DFT results

A neutral O vacancy in Al2MoO6 in P42/mnm (O-rich) was studied in DFT-r2SCAN, where its formation energy E_f equals 3.64 eV.
Within r2SCAN+U, a neutral O vacancy (V_{O}) in barium dititanate in Pnma (O-rich) is found to have a formation energy E_f of 5.81 eV.